DFT results

Formula  Symmetry  System  Method  Remark  Result
Al2 As5 In3  R3m  lead replacing indium (Pb<sub>In</sub>) (site 2 of 3), 1-in-12 replacement  r2SCAN meta-GGA  -  energy of substitution 1.56 eV
Pb6 S5 Se1  P2/m  -  DFT (PBEsol)  -  calculated gap between the highest occupied and lowest unoccupied levels 0.145 eV
N2 Ti1 Zr1  P-6m2  -  DFT (PBEsol)  doubtful  ⟨v<sub>F</sub>⟩ 4.288 10⁵ m/s
beta-GaN  -  silicon replacing nitrogen (Si<sub>N</sub>), 1-in-16 replacement  PBE+D3(BJ)  doubtful: the moment doesn't fit the electron count, so bands are partly filled on this k-mesh  net magnetic moment of the simulation cell (spin only) 0.856 μB; largest on-site spin moment 0.238 μB
Al2 As1 P1(11-20) surface  P3m1  5.9 Å thick  PBE+D3  doubtful: it includes the strain energy of another functional's geometry  surface energy 0.96 J/m2
IrSbS  Pmn21  (100) surface, 7.7 Å film  PET-OMAD-S (machine-learned potential)  -  surface energy 1.43 J/m2
Cl4 N4 Ti3 Zr1  Cmm2  ultrathin sheet, 2-layer-thick film  DFT-LDA  doubtful  electron affinity χ 6.30 eV
Al1 As1 In4 P4(11-20) surface  R3m  6.2 Å thick  DFT (PBEsol)  -  calculated E<sub>gap</sub> 0.55 eV
HgZn4Te5  Cm  neutral Hg-on-Te antisite (site 1 of 5), 30-atom cell  DFT (PBE)  -  mean outward NN displacement Δr around the defect 0.071 angstrom; maximum host-atom displacement Δr<sub>max</sub> 0.142 angstrom
Al1 Nb1 O4  Cmmm  -  HSE06@PBE  -  calculated E<sub>gap</sub> 3.38 eV
SrZrO3  Pnma  (100) surface, 5.9 Å film  HSE06 hybrid DFT  -  calculated E<sub>gap</sub> 4.55 eV
Br3 Sb1  C2/m  -  PBEsol+D3  -  calculated largest gap near E<sub>F</sub> 2.211 eV; calculated gap between the highest occupied and lowest unoccupied levels 2.211 eV